Computed values

* Hf2SSe2Te in P3m1, at 1 GPa: rev-vdW-DF2 density of states within about 0.2 eV of the Fermi level 0.169 states/eV per atom